Calculated properties

DFT-r2SCAN gives Sr3BiO6 in R-3 an elastic shear modulus of 26 GPa and a modulus of elasticity of 70 GPa. DFT-r2SCAN predicts that MoCa₂O₄ in #61 has a largest local moment of 0.93 Bohr magnetons, a magnetisation μ0M of 0.00 T and an energy of the lowest non-ferromagnetic order relative to the ferromagnetic state of -16 meV per magnetic atom. r2SCAN+rVV10 gives BaSCl in #71 a density ρ of 3.55 g/cm^3, an energy above the lowest-energy combination of other phases of 37 meV per atom and an E_coh per atom of 4.51 eV/atom. DFT-r2SCAN predicts that Zr3TaGa2N2 in P3m1 has a theoretical band gap Eg of 0.0 eV. the RPA on the volume (on r2SCAN's orbitals) gives Ru₆Nb₇B₈ in #175 a RPA equilibrium volume of 11.71 Å^3/atom. DFT-PBEsol predicts that Sn₃Ti₁₀Sb₃ in #189 has a volume of 18 Å^3/atom. r2SCAN+rVV10 predicts that cryolite-type sodium hexafluoroscandate has a density ρ of 3.02 g/cm^3, an energy above the lowest-energy combination of other phases of -14 meV per atom and an E_coh per atom of 4.84 eV/atom. Experimentally, it has a density of 2.87 g/cm³ (β, X-ray density, X-ray diffraction). r2SCAN+DMFT at 600 K with a fixed double counting, paramagnetic gives Co2B in I4/mcm (double counting: fixed, kelvin: 600) a theoretical paramagnetic-phase band gap from dynamical mean-field theory of 0.0 eV. When Co2B (I4/mcm) is measured, the band gap is 0 eV (a metal, no gap). r2SCAN+rVV10 gives K₇O₂Cl₃ in #139 a density ρ of 2.07 g/cm^3, an energy above the lowest-energy combination of other phases of 36 meV per atom and an E_coh per atom of 3.06 eV/atom. DFT-r2SCAN gives Ti₃ZrC₂ in #164 a bulk modulus B of 133 GPa. DFT-r2SCAN predicts that the (0001) surface of C36 Zn₂Hf has a γ_surf of 1.8 J m-2. DFT-r2SCAN gives GaZnMn in #194 a largest local moment of 3.73 Bohr magnetons, a magnetisation μ0M of 0.00 T, a magnitude of the spin polarization at the Fermi level of 0.00 % and an energy of the lowest non-ferromagnetic order relative to the ferromagnetic state of -44 meV per magnetic atom. AFQMC on cohesion (against r2SCAN) gives AlZnAsS in #160 an auxiliary-field quantum Monte Carlo correction to the cohesive energy of 0.04 eV/atom. r2SCAN+rVV10 predicts that Ga₂CuAsS₂ in #119 has a volume of 20 Å^3/atom. DFT-r2SCAN predicts that Al₂Ir₂Eu in #129 has a density ρ of 10.66 g/cm^3, an energy above the lowest-energy combination of other phases of -1 meV per atom, an E_coh per atom of 5.60 eV/atom and a density of states at the Fermi level of 0.66 per eV per atom. AFQMC on cohesion (with the RPA's size correction) predicts that RbSbTe₂ in #166 has an E_coh (AFQMC) of 2.68 eV/atom and a fraction of the cohesive energy due to electron correlation of 68.4 %.